Simulation summary

Na2UNbO6 (#99) | HSE06 hybrid DFT | sizes of the largest moments within atomic spheres (U): 0.87 μB
NiPS4 (#2) | HSE06 hybrid DFT | sizes of the largest moments within atomic spheres (Ni): 0.93 μB
Cs3ZnF6 (#12) | HSE06 hybrid DFT | sizes of the largest moments within atomic spheres (Zn): 0.28 μB | sizes of the largest moments within atomic spheres (F): 0.23 μB
K3LiV2Cl9 (#12) | HSE06 hybrid DFT | sizes of the largest moments within atomic spheres (V): 2.36 μB